Pd on La's site in rhombohedral LaAlO3 [R-3c] was studied in hybrid DFT (HSE06), where its nearest-neighbour distance d_NN of Pd (neighbour: O), charge +1 equals 1.87 angstrom, its palladium displacement from the lattice site in the +1 charge state equals 0.98 angstrom, its nearest-neighbour distance d_NN of Pd (neighbour: O), charge 0 equals 2.04 angstrom, its palladium displacement from the lattice site in the 0 charge state equals 0.90 angstrom, its nearest-neighbour distance d_NN of Pd (neighbour: O), charge -1 equals 2.16 angstrom and its palladium displacement from the lattice site in the -1 charge state equals 0.74 angstrom.
Pd on the Pb site (Pd_Pb) in Pb2ZrTiO6 [R3m, no. 160] (lattice site of multiplicity 3 and Wyckoff letter a, bonded to 9 O, bond lengths averaging 2.77 Å) was studied in hybrid DFT (HSE06), where its nearest-neighbour distance d_NN of Pd (neighbour: O), charge +2 equals 1.99 angstrom, its palladium displacement from the lattice site in the +2 charge state equals 1.95 angstrom, its nearest-neighbour distance d_NN of Pd (neighbour: O), charge +1 equals 2.00 angstrom, its palladium displacement from the lattice site in the +1 charge state equals 1.69 angstrom, its nearest-neighbour distance d_NN of Pd (neighbour: O), charge 0 equals 2.01 angstrom and its palladium displacement from the lattice site in the 0 charge state equals 1.50 angstrom.
Pd on the Al site (Pd_Al) in YAG (Y3Al5O12) (lattice site of multiplicity 16 and Wyckoff letter a, bonded to 6 O, bond lengths averaging 1.92 Å) was studied in DFT (r2SCAN), where its nearest-neighbour distance d_NN of Pd (neighbour: O), charge -2 equals 2.22 angstrom, its palladium displacement from the lattice site in the -2 charge state equals 0.02 angstrom, its nearest-neighbour distance d_NN of Pd (neighbour: O), charge -3 equals 2.06 angstrom and its palladium displacement from the lattice site in the -3 charge state equals 1.06 angstrom.